Computed values

| formula | case | theory | remark | electron affinity [eV] |
|---|---|---|---|---|
| Sb$_2$Te$_3$ | two-dimensional structure, under an in-plane biaxial strain of -1.5% | PBE+D3(BJ) | - | 3.9 |
| AlBP$_2$ | two-dimensional structure | rSCAN | - | 3.6 |
| Sb$_2$SeTe$_2$ | two-dimensional structure | PBE0@PBE | doubtful | 3.8 |
| Pb$_3$CaI$_8$ | two-dimensional structure | r2SCAN+rVV10 | - | 3.5 |
| MoS2 | sheet, +0.5% uniaxial strain along a shortest lattice vector | PBE0@PBE | - | 3.7 |
| BiScSb$_2$Se$_6$ | two-dimensional structure | r2SCAN | doubtful | 5.0 |
| GeSe | two-dimensional structure | r2SCAN | - | 3.4 |
| ZrHfS$_4$ | two-dimensional structure | LDA | - | 5.5 |